{"compound": "orthorhombic Pbcn HfO2", "system": "+2% biaxial strain relative to the polar phase's (111) plane, lowest-energy orientation for this phase", "method": "r²SCAN+rVV10", "mean qB(Hf) [e]": 2.74, "mean qB(O) [e]": -1.37}
{"compound": "antipolar Pbca phase of Hf0.5Zr0.5O2", "system": "film constrained in plane to the (111) net of the polar phase, biaxially strained by +2%, own lowest-energy orientation, alloy modeled by one Hf16Zr16O64 SQS", "method": "r²SCAN+rVV10", "mean qB(Hf) [e]": 2.73, "mean qB(Zr) [e]": 2.69, "mean qB(O) [e]": -1.36}